First-principles data

Formula & System & Theory & Remark & Result \\
\hline
Si32C16O48H32 model of organosilicate glass (SiCOH) in which one bridge in four is CH2 & one Ne atom, at the diffusion bottleneck of one supercell, ring containing 9 Si, 3 C and 6 O, centred 1 Å from the nearest atom of the undistorted network, closest approach Ne···H 2.08 Å & r²SCAN on r²SCAN+rVV10 geometries & not checked against measurements; the glass is a bond-switching model & barrier to permeation (highest point of the easiest path through the glass, relative to the free gas) 0.54 eV; barrier to diffusion (highest point of the easiest path through the glass, relative to the lowest site) 0.60 eV \\
a-SiO2 & one NH3 molecule & rev-vdW-DF2 on r²SCAN+rVV10 geometries & not checked against measurements; a learned potential made the glass; in some cells a lower path may be missing & barrier to permeation (highest point of the easiest path through the glass, relative to the free gas, median over 5 cells) 0.17 eV; barrier to diffusion (highest point of the easiest path through the glass, relative to the lowest site, median over 5 cells) 0.86 eV \\
C96H54 model of a-C:H at 36 at% H & one Ar atom, bottleneck site of one cell, centred 1.47 Å from the nearest atom of the original gas-free glass, encircled by 27 C ring atoms, nearest contact argon to hydrogen at 2.23 Å & PBE0-D3(BJ) on r²SCAN+rVV10 geometries & not checked against measurements; the glass is a bond-switching model & barrier to permeation (highest point of the easiest path through the glass, relative to the free gas) 2.07 eV; barrier to diffusion (highest point of the easiest path through the glass, relative to the lowest site) 1.75 eV \\
borophosphosilicate glass with three B and two P to 14 Si (modelled as Si28B6P4O75) & one CO molecule, at one cell's bottleneck, in a ring of 5 Si, 1 B, 1 P and 7 O atoms, centred 2.03 Å from the nearest atom of the undisturbed glass, closest contact C to O 2.41 Å & r²SCAN on r²SCAN+rVV10 geometries & not checked against measurements; the glass is a bond-switching model & barrier to permeation (highest point of the easiest path through the glass, relative to the free gas) 0.96 eV; barrier to diffusion (highest point of the easiest path through the glass, relative to the lowest site) 0.97 eV \\
hydrogenated a-SiCN containing 21 atom % H (Si46N32C26H28 supercell) & one H2 molecule & r²SCAN+rVV10 & not checked against measurements; the glass is a bond-switching model; for the intact gas, which may also react with the glass & barrier to permeation (highest point of the easiest path through the glass, relative to the free gas, median over 5 cells) 0.86 eV; barrier to permeation with zero-point energy (highest point of the easiest path through the glass, relative to the free gas, median over 5 cells) 1.00 eV; barrier to diffusion (highest point of the easiest path through the glass, relative to the lowest site, median over 5 cells) 0.99 eV; barrier to diffusion with zero-point energy (highest point of the easiest path through the glass, relative to the lowest site, median over 5 cells) 1.04 eV \\
a-AlN & one Ne atom & rev-vdW-DF2 on r²SCAN+rVV10 geometries & not checked against measurements; a learned potential made the glass & barrier to permeation (highest point of the easiest path through the glass, relative to the free gas, median over 5 cells) 4.22 eV \\
amorphous SiBCN with 8% H (modelled as Si28B24N54C8H10) & one CO2 molecule & rev-vdW-DF2 on r²SCAN+rVV10 geometries & not checked against measurements; the glass is a bond-switching model; for the intact gas, which may also react with the glass; may be too low, as a cell with no path isn't counted; in some cells the gas reacts beyond the saddle & barrier to permeation (highest point of the easiest path through the glass, relative to the free gas, median over 3 cells) 0.95 eV; barrier to diffusion (highest point of the easiest path through the glass, relative to the lowest site, median over 3 cells) 1.38 eV \\
a-BN with sp² hybridization & one Xe atom & r²SCAN+rVV10 & not checked against measurements; the glass is a bond-switching model & barrier to permeation (highest point of the easiest path through the glass, relative to the free gas, median over 5 cells) 4.78 eV; barrier to permeation with zero-point energy (highest point of the easiest path through the glass, relative to the free gas, median over 5 cells) 4.80 eV; barrier to diffusion (highest point of the easiest path through the glass, relative to the lowest site, median over 5 cells) 4.93 eV; barrier to diffusion with zero-point energy (highest point of the easiest path through the glass, relative to the lowest site, median over 5 cells) 4.93 eV \\